Calculated properties

When Ba2SrLu4O9 [R32] is calculated with HSE06 hybrid DFT, the excess enthalpy over a mechanical mixture of R32 Ba3Lu4O9 and R32 Sr3Lu4O9 is 13.55 meV per atom.